{"compound": "trigonal InGa3Sb4 (indium gallium antimonide)", "space_group": "No. 156", "system": "(0001) in-plane biaxial strain of +3%", "method": "PBE", "energy difference ΔE with respect to the unstrained lattice [meV/atom]": 15.89, "average of the two in-plane principal stresses (tension taken as positive) [GPa]": 2.532}
{"compound": "β-elemental tantalum", "space_group": "No. 136", "system": "(001) in-plane biaxial strain of +0.5%", "method": "PBE", "εzz (z normal to the (001) plane) [%]": -0.483}